DFT results

Q: What does r2SCAN+rVV10 give for Zr2TiI6 (R-3m)?
A: The E_f is -0.97 eV atom⁻¹.

Task: estimate the HSE06 result for BaLa2O4 (Fd-3m).
Answer: atomic volume 20.5 Å3/atom

Task: estimate the optB86b-vdW result for TlAgS (Cmcm).
Answer: atomic volume 25.5 Å3/atom

Q: What does r2SCAN+U give for Cs2MnF4 (cesium tetrafluoromanganate(II)) (Pnma)?
A: The atomic volume is 22.5 Å3/atom.

Task: estimate the PBE result for ScMgAg (P-62m).
Answer: ρ_calc 4.65 g/cm3, cohesion energy 2.92 eV atom⁻¹ and density of states at the Fermi level 0.95 per eV per atom

Task: estimate the r2SCAN result for γ-MnO2 (C2/m).
Answer: E_f -2.00 eV atom⁻¹
When MnO2 (pyrolusite, P42/mnm) is measured, the formation enthalpy is -520.9 kJ/mol (298 K).

Q: What does r2SCAN+rVV10 give for GePN3 (P2_1)?
A: The ρ_calc is 4.09 g/cm3 and the cohesion energy is 4.73 eV atom⁻¹.

Task: estimate the r2SCAN+U result for Y2ZnTiO6 (Pmmn).
Answer: ρ_calc 5.02 g/cm3

Task: estimate the HSE06 result for kesterite Ag2CdSnSe4.
Answer: theoretical bandgap energy 0.88 eV

Task: estimate the r2SCAN result for SrRhPdHg (R3m).
Answer: E_f -0.43 eV atom⁻¹

Q: What does HSE06 give for CaMg4GeSb2 (R-3m)?
A: The theoretical smallest direct gap is 1.57 eV.

Task: estimate the r2SCAN result for Na3ZrF6 (C2/m).
Answer: ρ_calc 3.23 g/cm3, energy relative to competing phases 126 meV atom⁻¹ and cohesion energy 4.65 eV atom⁻¹

Task: estimate the HSE06 result for PbLu2O4 (Cmcm).
Answer: theoretical bandgap energy 3.57 eV

Q: What does r2SCAN give for GdPd6Tl (Fm-3m)?
A: The magnetic moment is 0.89 μ_B/atom.

Q: What does r2SCAN give for ZrSnN2 (R3m)?
A: The E_f is -0.71 eV atom⁻¹.

Q: What does r2SCAN+rVV10 give for KGd2CuSe4 (Cmcm)?
A: The maximum local moment m_max is 6.98 μB, the spontaneous magnetization is 0.00 T and the energy gain of the FM state over the most stable alternative spin configuration is -4 meV per magnetic atom.

Task: estimate the r2SCAN result for K2LiNi3O8 (R-3m).
Answer: E_f -1.23 eV atom⁻¹

Task: estimate the r2SCANh result for BaAgTeF (P4/nmm).
Answer: magnetic moment 0.00 μ_B/atom

Q: What does r2SCAN give for Lu2Ni12Si5 (R-3m)?
A: The atomic volume is 12.2 Å3/atom.

Q: What does r2SCAN give for CdInAlTe4 (Pc)?
A: The energy relative to competing phases is 3 meV atom⁻¹.

Task: estimate the r2SCAN result for BaCu3O4 (Cmmm).
Answer: degree of spin polarisation of a current flowing in the best direction 0.0 %, largest altermagnetic band splitting 0.00 eV and average altermagnetic spin splitting 0.000 eV

Q: What does PBE give for LaMnN2 (I-42d)?
A: The maximum local moment m_max is 2.21 μB, the spontaneous magnetization is 0.00 T, the absolute spin polarisation at the Fermi level is 0.0 % and the energy gain of the FM state over the most stable alternative spin configuration is -162 meV per magnetic atom.

Q: What does r2SCAN give for LiBaBi (P2_13)?
A: The magnetic moment is 0.00 μ_B/atom.

Q: What does PBE give for Mg3Pd (Cmcm)?
A: The incompressibility is 54 GPa.